Q: What does r2SCAN+rVV10 give for a Co substitutional on Bi in rhombohedral bismuth(III) telluride (R-3m)?
A: The distance from the Co atom to its nearest neighbour, Te (charge -1) is 2.78 Å, the displacement of the Co atom from the lattice site (charge -1) is 0.17 Å, the distance from the Co atom to its nearest neighbour, Te (charge -2) is 2.65 Å and the displacement of the Co atom from the lattice site (charge -2) is 0.26 Å.